Simulation summary

When oxygen at an interstitial site neighboring a vacancy on the silicon sublattice in 4H-silicon carbide [P6₃mc] (on the hexagonal site of Si, net spin 0 μB at charge 0 and 1 μB at charge -1) is calculated with HSE06 (remark: the same atoms are lower as another defect; the spin is unsure; may be a broken-symmetry spin state; from an extrapolated curve; such barriers missed their lab check, and real ones can be far lower), the ΔE_b for hole capture, q = -1 (classical, from potential energy curves along the configuration coordinate) is 1.27 eV.

We ran HISS on hydrogen at an interstitial site neighboring aluminum replacing gallium in wurtzite gallium nitride (net spin 1 μB at charge 0 and 0 μB at charge -1) (remark: one charge is never the lowest (negative U); the pair isn't bound at some charges; such barriers missed their lab check, and real ones can be far lower) and found that its classical barrier for electron capture at charge state 0 (configuration-coordinate diagram) is 0.05 eV, its Marcus-theory energy barrier to electron capture, initial charge 0 is 0.08 eV, its ΔE_b for hole capture, q = -1 (classical, from potential energy curves along the configuration coordinate) is 0.57 eV and its activation barrier for capture of a hole at charge -1, Marcus model is 0.24 eV.

We ran HSE06 on a vacancy on the aluminum sublattice in theta-alumina [C2/m] (on the Al site with 4 O neighbours at a mean 1.77 Å, net spin 2 μB at charge -1 and 1 μB at charge -2, in a metastable form at charge -1) (remark: from an extrapolated curve; such barriers missed their lab check, and real ones can be far lower) and found that its classical barrier for electron capture at charge state -1 (configuration-coordinate diagram) is 2.20 eV and its ΔE_b for hole capture, q = -2 (classical, from potential energy curves along the configuration coordinate) is 0.08 eV.

When chromium replacing boron in cubic boron arsenide (net spin 2 μB at charge +1 and 3 μB at charge 0) is calculated with DD-r2SCAN (remark: may be a broken-symmetry spin state; from an extrapolated curve; such barriers missed their lab check, and real ones can be far lower), the ΔE_b for hole capture, q = 0 (classical, from potential energy curves along the configuration coordinate) is 0.05 eV.

When a substitutional arsenic impurity neighboring a substitutional arsenic impurity in diamond cubic silicon [Fd3̄m] (net spin 0 μB at charge +2 and 1 μB at charge +1) is calculated with DD-r2SCAN (remark: the pair isn't bound at some charges; from an extrapolated curve; such barriers missed their lab check, and real ones can be far lower), the classical barrier for electron capture at charge state +2 (configuration-coordinate diagram) is 0.73 eV.

We ran HSE06 on potassium replacing gallium in monoclinic gallium oxide (on the Ga site with 6 O neighbours at a mean 2.00 Å, net spin 1 μB at charge -1 and 0 μB at charge -2) (remark: one charge is never the lowest (negative U); the carrier changes its orbital on the way; such barriers missed their lab check, and real ones can be far lower) and found that its classical barrier for electron capture at charge state -1 (configuration-coordinate diagram) is 0.29 eV and its Marcus-theory energy barrier to electron capture, initial charge -1 is 0.46 eV.

We ran r²SCAN on hydrogen at an interstitial site neighboring titanium replacing hafnium in monoclinic hafnium oxide (net spin 0 μB at charge -1 and 1 μB at charge -2, in a metastable form at charge -2) (remark: one charge is never the lowest (negative U); the pair isn't bound at some charges; from an extrapolated curve; such barriers missed their lab check, and real ones can be far lower) and found that its classical barrier for electron capture at charge state -1 (configuration-coordinate diagram) is 0.02 eV and its Marcus-theory energy barrier to electron capture, initial charge -1 is 0.02 eV.

We ran HSE06 on Al on Si's site next to Si on N's site in β-Si3N4 [P63/m] (on the N site with 3 Si neighbours at a mean 1.74 Å, net spin 1 μB at charge -1 and 0 μB at charge -2) (remark: one charge is never the lowest (negative U); the pair isn't bound at some charges; such barriers missed their lab check, and real ones can be far lower) and found that its classical barrier for electron capture at charge state -1 (configuration-coordinate diagram) is 0.62 eV, its Marcus-theory energy barrier to electron capture, initial charge -1 is 0.43 eV, its ΔE_b for hole capture, q = -2 (classical, from potential energy curves along the configuration coordinate) is 2.30 eV and its activation barrier for capture of a hole at charge -2, Marcus model is 1.49 eV.

We ran r²SCAN on bismuth replacing zinc in wurtzite zinc oxide (net spin 0 μB at charge +3 and 1 μB at charge +2) (remark: one charge would lose its carrier to a band; such barriers missed their lab check, and real ones can be far lower) and found that its classical barrier for electron capture at charge state +3 (configuration-coordinate diagram) is 0.84 eV and its ΔE_b for hole capture, q = +2 (classical, from potential energy curves along the configuration coordinate) is 0.79 eV.

When fluorine at an interstitial site neighboring hafnium replacing silicon in alpha-quartz silica (net spin 1 μB at charge 0 and 0 μB at charge -1, in a metastable form at charge -1) is calculated with HISS (remark: such barriers missed their lab check, and real ones can be far lower), the classical barrier for electron capture at charge state 0 (configuration-coordinate diagram) is 1.87 eV and the activation barrier for capture of a hole at charge -1, Marcus model is 0.05 eV.

We ran HISS on Mg on Hf's site next to a vacancy of O in HfZrO4 [Pc] (on the O site with 2 Hf + 1 Zr neighbours at a mean 2.11 Å, net spin 0 μB at charge +2 and 1 μB at charge +1) (remark: a lower electronic state was found; one charge is never the lowest (negative U); one vibration describes it poorly; the carrier changes its orbital on the way; from an extrapolated curve; such barriers missed their lab check, and real ones can be far lower) and found that its classical barrier for electron capture at charge state +2 (configuration-coordinate diagram) is 0.01 eV.

We ran DD-r2SCAN on Pd on Al's site in wurtzite AlN [P63mc] (net spin 2 μB at charge +1 and 3 μB at charge 0) (remark: such barriers missed their lab check, and real ones can be far lower) and found that its ΔE_b for hole capture, q = 0 (classical, from potential energy curves along the configuration coordinate) is 0.34 eV and its activation barrier for capture of a hole at charge 0, Marcus model is 0.23 eV.